Simulation summary

When a chlorine-on-selenium substitution in Pb₄SeS₃ [Pm3̄m, #221] (1 in every 4 substituted) is calculated with GGA-PBEsol, the a is 5.958 Å, the average bond length at the dopant site (6 nearest neighbors) is 3.034 Å and the per-atom volume change ΔV/V_0 is 0.057 %.

We ran GGA-PBE on the (112̄0) surface of 211 MAX phase Nb₂AlC (slab thickness = 6.2 Å) and found that its mean NN distance is 2.255 Å, its vertical distance between the film's topmost and bottommost nuclei is 4.608 Å and its shortest interatomic contact is 2.055 Å.

We ran LDA on a 2D form of MoSeTe [P2₁/m, #11] (layer count 2) and found that its DOS near E_F (about ±0.2 eV) is 0.353 states/eV per atom.

When a gallium-on-silicon substitution (next to 4 Ge) in Ge₃Si₂C [P3m1, #156] (1 in every 8 substituted) is calculated with rVV10 (remark: doubtful: it includes the strain energy of another functional's geometry), the substitution energy E_sub is 0.14 eV.

We ran HSEsol on CdZnSeTe [P3m1, #156] and found that its calculated E_g is 0.70 eV.

When an arsenic-on-germanium substitution (site 1 of 6) in SnSiGe₂ [P3m1, #156] (1 in every 18 substituted) is calculated with GGA-PBE (remark: doubtful), the substitution energy E_sub is 0.39 eV.

When a tantalum-on-titanium substitution in HfTiC₂ [R3̄m, #166] (1 in every 7 substituted) is calculated with GGA-PBE (remark: doubtful: it includes the strain energy of another functional's geometry), the substitution energy E_sub is -0.23 eV.

We ran PBE+SOC on La3InC [Pm-3m] and found that its DOS near E_F (about ±0.4 eV) is 0.744 states/eV per atom.